Co2Pd3Si10 in I4/mmm, same cell size and shape as Co2Ni3Si10 by r2SCAN+rVV10 -> density of states within about 0.4 eV of the Fermi level 0.148 states/eV per atom
Ti2TaNbAl12 in Pmmm, +1% uniaxial strain parallel to [100] by GGA-PBEsol -> density of states within about 0.4 eV of the Fermi level 0.312 states/eV per atom, energy relative to the unstrained cell 0.900 meV/atom, uniaxial stress, positive in tension 1.870 GPa
ordered Hf0.5Zr0.5N in P-6m2, ordered, space group P-6m2, 17% unlike pairs by AM05 (remark: doubtful: the k-mesh, or the interpolation on it, may be too coarse) -> density of states within about 0.4 eV of the Fermi level 0.250 states/eV per atom
HfNb2TiO8 in Pm, pressure: 8 GPa by AM05 -> density of states within about 0.4 eV of the Fermi level 0.429 states/eV per atom
Pt4Bi7Sb in R3, -0.8% (0001) biaxial strain by GGA-PBEsol -> density of states within about 0.4 eV of the Fermi level 0.341 states/eV per atom, energy relative to the unstrained cell 1.060 meV/atom, mean in-plane stress, positive in tension -0.969 GPa
Ti8Si7Ge in P2/m, -1.2% uniaxial strain along [100] by AM05 -> density of states within about 0.4 eV of the Fermi level 0.609 states/eV per atom
Pb5Ge7 in P3 by GGA-PBE -> density of states within about 0.4 eV of the Fermi level 0.292 states/eV per atom
ordered In0.5Ga0.5Sb in C222, shear strain of +3% between the [010] and [100] directions by GGA-PBEsol -> density of states within about 0.4 eV of the Fermi level 0.410 states/eV per atom, energy relative to the unstrained cell 1.502 meV/atom, shear stress 0.645 GPa
Al5InN4As2 in Cm by RPBE+D3 -> density of states within about 0.4 eV of the Fermi level 0.043 states/eV per atom
Sn6C5 in C2/m by vdW-DF-cx -> density of states within about 0.4 eV of the Fermi level 0.293 states/eV per atom
Hf2Zr5N7 in C2/m, +2.4% biaxial strain in the (010) plane, other dimensions held by GGA-PBEsol -> density of states within about 0.4 eV of the Fermi level 0.327 states/eV per atom, energy relative to the unstrained cell 24.86 meV/atom, mean in-plane stress, positive in tension 13.73 GPa
Zr2Nb4C3N3 in P3m1 by DFT-LDA -> density of states within about 0.4 eV of the Fermi level 0.288 states/eV per atom
Ti3ZrNb2N6 in P3m1, pressure: 12 GPa by TPSS -> density of states within about 0.4 eV of the Fermi level 0.406 states/eV per atom
Ta3Ti5Si8 in Pmm2 by GGA-PBE -> density of states within about 0.4 eV of the Fermi level 0.593 states/eV per atom
RuNb3O8 in R-3 by GGA-PBEsol (remark: doubtful: the average over energy may be far from the value at the Fermi level itself, and can even change the other way) -> density of states within about 0.4 eV of the Fermi level 0.606 states/eV per atom
SrCo2O3 in Cmmm, no spin by PW91+U -> density of states within about 0.4 eV of the Fermi level 0.378 states/eV per atom
VWGe4 in Pmc21 by GGA-PBEsol -> density of states within about 0.4 eV of the Fermi level 0.406 states/eV per atom
Ni4SiGe3 in Pmn21, +1.5% uniaxial strain along [001] by r²SCAN -> density of states within about 0.4 eV of the Fermi level 0.306 states/eV per atom, uniaxial stress, positive in tension 1.748 GPa
NbMo3S8 in Imm2, +0.5% (001) biaxial strain by r2SCAN+rVV10 (remark: doubtful) -> density of states within about 0.4 eV of the Fermi level 0.228 states/eV per atom
Si2CGe in P3m1 by r²SCAN -> density of states within about 0.4 eV of the Fermi level 0.136 states/eV per atom
Hf3TaSe7Te in P3m1, +1.5% uniaxial strain along [0001] by GGA-PBE -> density of states within about 0.4 eV of the Fermi level 0.277 states/eV per atom
ordered Sn0.5Si0.5Pb2 in P3m1 by optB88-vdW -> density of states within about 0.4 eV of the Fermi level 0.279 states/eV per atom
Ti3Nb3Al2C4 in P3m1 by LDA (VWN) -> density of states within about 0.4 eV of the Fermi level 0.363 states/eV per atom
Pd3Ni4Ge4Si in I4mm, +1% (001) biaxial strain by WC -> density of states within about 0.4 eV of the Fermi level 0.437 states/eV per atom, energy relative to the unstrained cell 1.692 meV/atom, mean in-plane stress, positive in tension 2.004 GPa